{"formula": "ordered In0.5Al0.5N", "sg": "Cm", "case": "+3% uniaxial strain along [100], other dimensions held", "xc": "RPBE", "remark": "doubtful", "hole effective mass mh* harmonically averaged over directions [m₀]": 0.393}
{"formula": "ordered Mg0.75Zn0.25Te", "sg": "P-43m", "xc": "GGA-PBE", "hole effective mass mh* harmonically averaged over directions [m₀]": 0.350}
{"formula": "Ge5SiP6", "sg": "Cm", "case": "-1.2% uniaxial strain along [100]", "xc": "DFT-LDA", "remark": "doubtful: the gap is so narrow that the bands may be inverted", "hole effective mass mh* harmonically averaged over directions [m₀]": 0.224}
{"formula": "ZrGe3Si2N8", "sg": "C2", "case": "-1.5% biaxial strain in the (001) plane", "xc": "GGA-PBEsol", "remark": "doubtful", "hole effective mass mh* harmonically averaged over directions [m₀]": 1.423}
{"formula": "Li2TaNbO6", "sg": "R3", "xc": "GGA-PBE", "hole effective mass mh* harmonically averaged over directions [m₀]": 1.900}
{"formula": "In2TeSe", "sg": "Cm", "case": "-0.8% uniaxial strain along [100]", "xc": "PBE+D4", "remark": "doubtful: the gap is so narrow that the bands may be inverted", "hole effective mass mh* harmonically averaged over directions [m₀]": 0.092}
{"formula": "Mg2Ge2N3Cl3", "sg": "R3", "case": "+2.4% biaxial strain in the (10-10) plane", "xc": "DFT-LDA", "remark": "doubtful", "hole effective mass mh* harmonically averaged over directions [m₀]": 0.823}
{"formula": "Al3B2P2As3", "sg": "R3m", "case": "-3% biaxial strain in the (11-20) plane", "xc": "GGA-PBE", "remark": "doubtful: the gap is so narrow that the bands may be inverted", "hole effective mass mh* harmonically averaged over directions [m₀]": 0.354}
{"formula": "ordered W0.25Mo0.75S1.5Se0.5", "sg": "P-6m2", "xc": "GFN1-xTB (tight binding)", "remark": "doubtful: it relaxed to a cell whose proportions differ from the given one's by over 8%", "hole effective mass mh* harmonically averaged over directions [m₀]": 1.175, "GH [GPa]": 27.92, "isotropic Young's modulus in the Voigt–Reuss–Hill (VRH) scheme [GPa]": 71.48, "C11 [GPa]": 157.3, "C12 [GPa]": 37.27}
{"formula": "TiS2", "case": "sheet, on the lattice of SnS2", "xc": "GGA-PBEsol", "hole effective mass mh* harmonically averaged over directions [m₀]": 0.164}
{"formula": "lonsdaleite (carbon)", "case": "-2% biaxial strain in the (0001) plane", "xc": "DFT-LDA", "hole effective mass mh* harmonically averaged over directions [m₀]": 0.459, "measured": "C (diamond, Fd-3m): hole mass 1.1 m_e (single crystal, effective mass from Hall data, natural p-type, Hall measurements)"}
{"formula": "ordered Cd0.5Mg0.5Te", "sg": "P3m1", "case": "+1.6% biaxial strain in the (0001) plane", "xc": "GLLB-SC", "hole effective mass mh* harmonically averaged over directions [m₀]": 0.335}
{"formula": "ordered Mg0.5Cd0.5WO4", "sg": "P2", "case": "+2.4% uniaxial strain along [001]", "xc": "MS2", "remark": "doubtful", "hole effective mass mh* harmonically averaged over directions [m₀]": 1.808}
{"formula": "KScSn2O6", "sg": "Pmm2", "case": "+1.5% biaxial strain in the (010) plane", "xc": "GGA-PBE", "remark": "doubtful", "hole effective mass mh* harmonically averaged over directions [m₀]": 3.284}
{"formula": "GaAl2N3", "sg": "P3m1", "case": "+3% uniaxial strain along [0001]", "xc": "GGA-PBEsol", "remark": "doubtful", "hole effective mass mh* harmonically averaged over directions [m₀]": 0.553}
{"formula": "monoclinic zirconium oxide", "case": "-1% uniaxial strain along [001]", "xc": "GGA-PBEsol", "remark": "doubtful", "hole effective mass mh* harmonically averaged over directions [m₀]": 2.946}